SrMg2Bi2 (P-3m1) / PBE+D3 / calculated largest spacing between adjacent energy levels near the Fermi level 0.563 eV / calculated highest occupied to lowest unoccupied eigenvalue gap 0.563 eV
4H-Ge (P6_3/mmc), substitutional indium atom (site 1 of 2), 1-in-32 replacement / DFT (PBEsol) / lattice parameter a 4.025 Å / c 13.25 Å / average distance from the dopant site to its 4 nearest neighbors 2.555 Å / atomic volume change ΔΩ/Ω_0 1.055 %
MoSeS (P-3m1), antimony on the sulfur site (site 2 of 2), 1-in-12 replacement / r²SCAN+D3(BJ) (remark: doubtful: two programs disagree under rev-vdW-DF2) / c 25.43 Å
α-quartz SiO2(0001) (P3_221), 9.1-Å-thick slab / RPBE (remark: doubtful: it includes the strain energy of another functional's geometry) / surface formation energy 2.16 J/m² [measured: SiO2 (quartz, P3121): mean surface energy 0.78 J/m² (powder)]
rocksalt PbSe(110), 17.4-Å-thick slab / HSE06@PBE / EA 3.80 eV [measured: PbSe (Fm-3m): electron affinity 4.2 eV]
Ni3Cd2Sn2 (C2/m), indium on the tin site, x_In = 10% / DFT (PBE) / N(E) within ~0.4 eV of E_F 0.615 states/eV per atom
Ge2STe(010) (Cm), 10.0-Å-thick slab / DFT (PBEsol) / calculated min. direct gap 0.660 eV
In2GaSb3 (P3m1), neutral In vacancy (site 2 of 2), 24-atom cell, from the pure elements / PET-OMAD-S (machine-learned potential) / energy of formation 2.15 eV
SnGeS2(010) (Cm), 5.9-Å-thick slab / vdW-DF2 / valence band maximum below the vacuum level 4.85 eV
double perovskite Cs2AgInF6(110) (Fm-3m), 9.6-Å-thick slab / PBE+D3 / EA 3.53 eV
LiBeAs(100) (P4/nmm), 3.7-Å-thick slab / SCAN (remark: doubtful: it includes the strain energy of another functional's geometry) / surface formation energy 0.62 J/m²
Ga3Al5P8 (P3m1), sulfur on the phosphorus site (next to 2 Al and 2 Ga), 1-in-16 replacement / DFT (PBEsol) / ΔE_sub 0.21 eV
Si2CGe(11-20) (R3m), 5.3-Å-thick slab / PBE+D3(BJ) / electron work function 4.88 eV
RuCoGeSi(100) (P2_1), 9.2-Å-thick slab / r2SCAN meta-GGA / N(E) within ~0.2 eV of E_F 0.481 states/eV per atom / near-E_F spin polarization -2.06 % / highest spin moment of any atom 0.718 Bohr magnetons
CaMg2Sb2(10-11) (P-3m1), 7.1-Å-thick slab / DFT (PBE) / calculated min. direct gap 1.161 eV
Si6CGe5 (P3m1), antimony on the germanium site (site 1 of 5), 1-in-15 replacement / DFT-LDA (remark: doubtful: it includes the strain energy of another functional's geometry) / ΔE_sub 1.03 eV
TaNb3CN3 (P4mm), tungsten on the tantalum site, 1-in-4 replacement / DFT-LDA / N(E) within ~0.4 eV of E_F 0.410 states/eV per atom
Ni3Sn4 (C2/m) / PW91 / N(E) within ~0.2 eV of E_F 0.436 states/eV per atom
Ta3WMo3 (R3m), neutral tantalum vacancy (site 3 of 3), 28-atom simulation cell, with respect to the elemental phases / DFT (PBEsol) / energy of formation 4.83 eV
2H-VTe2 / r2SCAN meta-GGA / magnetic moment 0.33 Bohr magnetons per atom
Cr3Si-type Nb3Al, tungsten on the niobium site, 1-in-24 replacement / DFT (PBEsol) / ΔE_sub 0.26 eV
TaNbAl6 (C2/m), neutral aluminum vacancy (next to 8 Al, 1 Nb and 3 Ta), 24-site supercell / r2SCAN meta-GGA / N(E) within ~0.4 eV of E_F 0.359 states/eV per atom
Zn2SSe(11-20) (R3m), 5.8-Å-thick slab / TPSS / valence band maximum below the vacuum level 5.82 eV
Ga2Al2Se5S (Cm) / DFT (PBE) (remark: doubtful: it includes the strain energy of another functional's geometry) / formation energy per atom -0.64 eV per atom